First-principles data

PBEsol+SOC run on Ba2RhSe6Sr (Fm-3m, no. 225) finished: total magnetic moment per atom = 0.0 μB/atom